Simulation summary

Sc18Co8Ga4GeSi (space group P4/mmm) by r²SCAN (remark: the magnetic order is undecided) => net magnetic moment μ 0.3 Bohr magnetons per atom
LaTmP2S2 (space group Pnma) by r2SCAN+rVV10 => modulus of rigidity 52 GPa, E 129 GPa
Ba16LaCu7TaTe7O48 (space group P2/m) by r2SCAN+U => theoretical density 6.86 g cm⁻³, decomposition energy (negative if stable) 17 meV/atom
MgZnBeTe3 (space group Cc) by r2SCAN+rVV10 => modulus of rigidity 23 GPa, E 59 GPa
Cs2Zr11Al3Sb2 (space group I4/mmm) by r²SCAN => net magnetic moment μ 0.0 Bohr magnetons per atom
Tl4WO5 (space group I4) by r2SCAN+U => net magnetic moment μ 0.0 Bohr magnetons per atom
K2MnAs2O7 (space group P-421m) by r2SCAN+U => E_f -1.9 eV per atom
CsAg4I5 (space group P213) by HSE06 => calculated smallest direct gap 2.95 eV
NaBaBi (space group P-62m) by r²SCAN => modulus of rigidity 18 GPa, E 44 GPa
Ti4Al2Bi (space group I4/mmm) by r²SCAN => maximum on-site magnetic moment 0.97 μ_B, saturation magnetic polarisation Js 0.00 T, absolute DOS spin polarization at EF 0.00 %, min(E_non-FM) − EFM -53 meV per magnetic atom
Hf4TeO10 (space group P-1) by r²SCAN => E_f -3.2 eV per atom
TiFeCoSi (11-20) (space group R-3m) by r²SCAN => E_vac − EF 4.4 eV
Mg11Zn4CrS16 (space group I4/mmm) by r²SCAN => E_f -1.4 eV per atom
Na2CdGeO4 (space group Pc), interstitial H atom (H_i) by the study of a defect in DD-RSH-CAM (with r2SCAN's lattice and size correction) => interstitial H donor level below the CBM (DD-RSH-CAM) 0.79 eV, defect acceptor ionization energy EA − EV from DD-RSH-CAM 5.37 eV, depth of the deepest CTL from the closest band edge (DD-RSH-CAM functional) 0.79 eV, DD-RSH-CAM formation energy of H_i⁺ at the VBM referenced to H2 gas -3.47 eV
PtTe8 (space group R-3), (2-1-13) surface by r2SCAN+rVV10 => surface energy σ 0.3 J/m2
TlHoTe2 (space group R-3m) by r2SCAN+rVV10 => E_f -1.2 eV per atom
Mg15MnSe16 (space group Im-3m) by r²SCAN (remark: the magnetic order is undecided) => net magnetic moment μ 0.2 Bohr magnetons per atom
Rb2Ti3InBi4 (space group R-3m) by PBEsol => calculated bandgap 0.0 eV
Ba3Sc4O9 (space group R-3) by HSE06 => calculated smallest direct gap 5.32 eV
CaBeSi2S6 (space group P1) by r2SCAN+rVV10 => E_f -1.1 eV per atom
Ru2PtSn6 (0001) (space group P-3m1) by r²SCAN => surface energy σ 0.8 J/m2
Cu(NO3)2 (101) (space group Pbca) by r2SCAN+U+rVV10 => surface energy σ 0.3 J/m2
HfNb2C2 (space group Immm), (103) surface by r²SCAN (remark: on (103), next to Hf and Nb) => r2SCAN final-state (FS) energy of H2O split into neighbouring adsorbates -2.32 eV
YWN3 (space group Pna21) by r²SCAN => volume 12 Å³ per atom